Computed values

When an O atom (neighbours Ga at 1.91 Å (which has 4 O), In at 2.08 Å (4 O), In at 2.16 Å (5 O), Zn at 2.25 Å (6 O); 2.68 Å from the defect) at an O vacancy (charge +1; the missing O was bonded to 2 In and 2 Ga; nearest metals In at 2.0 Å, Ga at 2.1 Å, Ga at 2.3 Å, In at 2.6 Å and Zn at 2.9 Å) in amorphous InGaZnO4 is calculated with LAK on r²SCAN geometries (remark: not checked against measurements; a learned potential made the glass; it may ionize in a larger cell; this form is never the stable one in HSE06), the ¹⁷O isotropic hyperfine coupling constant is -60.2 MHz, the principal ¹⁷O HFCC (smallest in magnitude) is -53.1 MHz, the ¹⁷O HFC tensor principal value of intermediate magnitude is -53.3 MHz and the principal ¹⁷O HFCC (largest in magnitude) is -74.3 MHz.